r2SCAN meta-GGA predicts that AlAu3Cu4 [Immm, orthorhombic] has a magnetic moment per atom of 0.00 μB/atom.

r2SCAN+rVV10 gives ordered CdTe0.8Se0.2 [P3m1, trigonal] a magnetic moment per atom of 0.00 μB/atom.

r2SCAN meta-GGA gives LiScSi2O6 [C2/c] a magnetic moment per atom of 0.00 μB/atom.

r2SCAN meta-GGA predicts that BeMgTe2 [Pna2_1, orthorhombic] has a magnetic moment per atom of 0.00 μB/atom.

PBE0 gives Bi2SiO5 [Cmc21] a magnetic moment per atom of 0.00 μB/atom.

r2SCAN+rVV10 gives SrY2S4 [Pnma] a magnetic moment per atom of 0.00 μB/atom.

r2SCAN meta-GGA predicts that CdCu2GeSe3S [Cm, monoclinic] has a magnetic moment per atom of 0.00 μB/atom.

r2SCAN meta-GGA predicts that Sc2CO [R-3m, rhombohedral] has a magnetic moment per atom of 0.00 μB/atom.

r2SCAN meta-GGA gives Ba2LaCu2TaO8 [P4/mmm] a magnetic moment per atom of 0.00 μB/atom.

DFT (PBEsol) gives InCu2Sr2 [Immm, orthorhombic] a magnetic moment per atom of 0.00 μB/atom.

r2SCAN+rVV10 predicts that BiNaGeTe3 [P3m1, trigonal] has a magnetic moment per atom of 0.00 μB/atom.

B3LYP gives ordered CdTe0.25Se0.75 [P-43m, cubic] a magnetic moment per atom of 0.00 μB/atom.

r2SCAN meta-GGA gives Ni2Fe7 [C2/m, monoclinic] a magnetic moment per atom of 2.36 μB/atom.

r2SCAN meta-GGA gives ordered TiGe1.5Si0.5 [C222_1, orthorhombic] a magnetic moment per atom of 0.00 μB/atom.

r2SCAN+rVV10 predicts that Ag2SiS3 [Cc] has a magnetic moment per atom of 0.00 μB/atom.

r2SCAN meta-GGA gives ordered In0.5Ga0.5O [R-3m, rhombohedral] a magnetic moment per atom of 0.00 μB/atom.